Simulation summary

Within rev-vdW-DF2, adsorbed SiCl4 on silicon-terminated MoSi2(10-11) (hexagonal polymorph) (remark: this method missed its lab check on binding energies) is found to have a G_ads (harmonic), 10 Pa, 200 °C of 0.75 eV, a G_ads (harmonic), 10 Pa, 300 °C of 0.98 eV and a G_ads (harmonic), 10 Pa, 400 °C of 1.21 eV.
The band of the twist of SiH2 bonded to two Si (mixed with the motion of the slab's own bonds; one mode per cell) at the reacting site before the step SiH2* → Si* + H2(g) (bridging the two atoms of one dimer (Si and Si)) on Si(001)-2×1 without spectator adsorbates (lateral cell size 2.4 nm²) was studied in PBEsol (remark: not checked against measurements; rough, from few k-points), where its IIR per cell (in-plane, x + y) equals 2.2 km/mol.
Within PBE0-D3(BJ)/SMD//B3LYP-D4, breaking of the Si–O bond in the SiO2 model compound SiF3-OSiH3 by HF combined with ethanoic acid under aqueous conditions (associative alternative to the most favorable pathway found, 1 M etchant as a preformed complex, 3 added explicit waters) (remark: this method missed its lab check) is found to have a Gibbs free energy barrier at 25 °C (largest rise from the reactants or any preceding minimum) of 30.9 kJ mol⁻¹.
Within HSE06, an O vacancy in the interfacial region of orthorhombic HfO2(100) on amorphous SiO2 (0.7 Å into the orthorhombic HfO2 from interface 1, total charge 0, reaction: among the atoms of the O vacancy + H2, a step that breaks O-Si and forms Hf-O and Hf-H) (remark: one path at one site in one model; the start was held apart, and is no minimum; not checked against measurements) is found to have an EIS relative to neutral site + H2(g) of -0.18 eV.
Within HSE06 on r2SCAN geometries, a Ga atom (with a share of the trapped electrons; neighbours O at 1.85, 1.85 and 1.97 Å; nearest metal In at 2.77 Å; 5.24 Å from the defect) at interstitial H (charge -1; as a hydroxyl; nearest metals Ga at 2.4 Å, Zn at 2.6 Å, Ga at 2.6 Å, Ga at 2.6 Å and In at 2.9 Å) in amorphous indium gallium zinc oxide with an atomic ratio of In:Ga:Zn = 2:1:1 (remark: such values missed their lab check; a learned potential made the glass; the structure isn't a minimum in HSE06; metals trap two of the electrons, and in HSE06 such forms are almost never as stable as charge +1; includes a lasting rearrangement of the glass) is found to have a ⁷¹Ga quadrupolar coupling constant C_Q of 17.1 MHz and a quadrupolar asymmetry parameter ηQ of 0.68.
The reaction O-H* + Ru(tmm)(CO)3 → O-Ru(CO)3(tmm·H)* (Ru(tmm)(CO)3 = tricarbonyl(trimethylenemethane)ruthenium) at a full inhibitor layer of (dimethylamino)trimethylsilane (bound by SiMe3(NMe2) + H* → SiC3H9* + C2H7N; 2.7 per nm²) on amorphous Al2O3 surface with an OH density of 7.2 nm⁻² (10 Pa gas pressure, 1.11 nm² cell) was studied in transition-state theory on optB88-vdW//r2SCAN+rVV10 (remark: not checked against measurements; one patch of a glass that a learned potential made; the slab has a lower form; with estimated vibrations), where its Arrhenius activation energy referenced to the adsorbed state at 250 °C equals 2.69 eV, its log10(k/s⁻¹) from the adsorbed state at 250 °C equals -13.9, its log10 of the reverse rate constant in s⁻¹ at 250 °C equals 5.5 and its log10 of the forward turnover frequency in s⁻¹ at 250 °C, neglecting the reverse reaction equals -20.1.
Within PBEsol, a cluster of 2 Al atoms on a WS2 monolayer (minimum-energy configuration found, non-reacted with the surface) (remark: the same calculation in r2SCAN+rVV10 missed its lab check) is found to have an average adatom–adatom binding energy per atom of the cluster, isolated-adatom reference (positive = attractive) of 0.27 eV, a detachment energy of one atom to an isolated adatom of 0.53 eV, a formation energy per atom relative to the bulk metal of 2.22 eV and an Eb = (E_slab + n E_atom − E_cluster/slab)/n of 1.59 eV.
Within r2SCAN+rVV10, free-standing α-Ga2O3 in the corundum structure (R-3c, (11-20) slab, thickness = 5 cation layers) (bare slab, Miller indices for a 5.0 × 5.0 × 13.4 Å cell) (remark: not checked against measurements) is found to have an average cation Bader charge in cation layer 1 from the surface (averaged over both surfaces) of 1.91 e, an average cation Bader charge in cation layer 2 from the surface (averaged over both surfaces) of 1.97 e and an average cation Bader charge in cation layer 3 from the surface (averaged over both surfaces) of 1.97 e.
the pre-reaction complex of the gas-phase reaction MoOCl4 + Si(OH)(OSiH3)3 → MoO(OH)Cl3 + SiCl(OSiH3)3 (singlet; second reactant: a molecular model of a lone silanol; surface modeled: silica) was studied in ωB97M-V//ωB97X-D3(BJ) (remark: not checked against measurements), where its enthalpy relative to the separated reactants at 298 K equals -71.1 kJ mol⁻¹.
Mg in an interstitial position (Mg_i) in Si2ON2 (disilicon dinitride oxide) (Cmc2_1) was studied in r2SCAN, where its nearest-neighbor Mg-O distance (charge state 0) equals 1.91 angstrom.
A (110)-oriented surface of HfSi (hafnium monosilicide) (Pnma) (outer planes as cut: Hf/Hf/Si/Si at depths of 0.0/0.5/0.9/1.2 Å, axes: 6.9 × 3.8 × 5.2 Å) was studied in r2SCAN+rVV10//rev-vdW-DF2 (remark: not checked against measurements), where its work function equals 3.32 eV.
Within r2SCAN + SOC + Boltzmann transport with a constant mean free path, Sb3ZnZr5 (P6_3/mcm) (r²SCAN geometry) (remark: the same calculation in r2SCAN missed its lab check) is found to have an ordinary RH (B ∥ a, B → 0, 295 K) of 8.78 ×10⁻¹⁰ m³/C, a low-field ordinary Hall coefficient RH at 295 K for B ∥ c of -22.1 ×10⁻¹⁰ m³/C and a low-field ordinary Hall constant at 295 K, averaged over field directions (positive if hole-like) of -1.50 ×10⁻¹⁰ m³/C.
Within r2SCAN, the 11 O atoms (those within 4 Å of the defect) at an O vacancy (charge 0; the missing O was bonded to 1 In and 2 Ga; nearest metals Ga at 1.6 Å, In at 1.7 Å, Ga at 2.5 Å, Zn at 3.0 Å and Ga at 3.5 Å) in amorphous InGaZnO4 of low density (5.53 g/cm³) (remark: not checked against measurements; a learned potential made the glass) is found to have an initial-state ⟨EB(defect) − EB(no defect)⟩ for the O 1s level of the same atoms of -0.03 eV.
A C atom (in C2H5; bonded to 3 H and C, and to Ru of the surface) of reacted ZnEt2 (split into C2H5Zn (on Ru) and C2H5 (on Ru)) on pristine RuAl (110) facet (adsorbate coverage of 1.00 per nm²) was studied in RPBE ΔSCF on r2SCAN+rVV10 geometries (remark: not checked against measurements; other products may be lower), where its C 1s XPS chemical shift from C bound to 3 H and one C in gas-phase Zn(C2H5)2, with the work function of the surface before adsorption added equals -0.64 eV.
gaseous SeMe(iPr)⁻ (doublet, in loosely held pieces, anion of: isopropyl(methyl)selenium) was studied in ωB97X-D3(BJ) (remark: the ion is at best metastable), where its E_ZPE equals 3.421 eV.
the bond scission of adsorbed AlH2F that gives AlH2* and F* on tungsten (110) was studied in r2SCAN+rVV10//rev-vdW-DF2 (remark: the same calculation in rev-vdW-DF2 missed its lab check), where its forward activation barrier from the adsorbed reactant equals 1.29 eV and its apparent activation energy relative to the gas-phase reactant equals -2.51 eV.